r2SCAN predicts that copper(II) sulfide [#131] (+3% uniaxial strain along [110]) has an average DOS within approximately ±0.2 eV of the Fermi level of 0.387 states/eV per atom, an average vF of 6.277 10⁵ m/s, a strain energy of 0.070 meV/atom and an applied uniaxial stress (σ > 0 for tension) of 0.062 GPa.